Within PBEsol, NaSbTe2 [R-3m] is found to have a cell volume per atom of 30.9 Å³/atom.